Calculations on CCo2Se [Pmn21, orthorhombic] with DFT (PBE) yield a lattice constant a of 2.782 Å, a lattice constant b of 6.484 Å, a lattice constant c of 5.338 Å, a density of 7.204 g/cm³ and a mean distance to the nearest neighbour of 2.002 Å.
Calculations on Ca2PtZn [Amm2] with DFT (PBE) yield a lattice constant a of 4.351 Å, a lattice constant b of 4.228 Å, a lattice constant c of 10.81 Å, a density of 5.690 g/cm³, a mean distance to the nearest neighbour of 2.823 Å and a shortest distance from Zn to its first shell of neighbours of 2.575 Å.